At the DFT (PBEsol) level, diffusion of the pair of substitutional S and a vacancy on Si sites along the (112)[1-10] symmetric tilt grain boundary in C11b MoSi2 (remark: not checked against measurements) shows a segregation energy from the same defect in bulk MoSi2 (negative if bound) of -2.35 eV.